Computed values

When LiTaO2 (P6_3/mmc, hexagonal) is calculated with DFT (LDA), the hole effective mass (harmonic mean over directions) is 0.650 m_0.
We ran DFT (LDA) on Al3GaSb2As2 (Cmm2, orthorhombic) and found that its hole effective mass (harmonic mean over directions) is 0.154 m_0, its ΔE_mix vs. P-43m Al3GaSb4 and P-43m Al3GaAs4 is 30.66 meV/atom, its Voigt–Reuss–Hill shear modulus is 37.29 GPa, its polycrystalline Young's modulus (Hill) is 93.67 GPa, its max. Γ phonon freq. (computed cell) is 363.6 1/cm and its ν_VRH is 0.256.
We ran r2SCAN+D3(BJ) on a freestanding sheet of Bi5SbS2Te7 (Cm, monoclinic) (2-layer-thick film) and found that its hole effective mass (harmonic mean over directions) is 1.225 m_0.
When Ba3As2S8 (P-3m1, trigonal) is calculated with PBEsol+D3(BJ) (remark: doubtful), the hole effective mass (harmonic mean over directions) is 0.579 m_0.